Computed values

## PuAgSr$_2$O$_6$ in C2/m
r2SCAN shifted to the HSE06 gap results
long-wavelength limit of the optical refractive index n$_∞$: 2.42
ε$_∞$: 5.87
refractive index at 589 nm: 3.05
long-wavelength birefringence: 0.146
double refraction for 589 nm light: 0.659
threshold energy for direct absorption of 1 per micrometer: 2.13 eV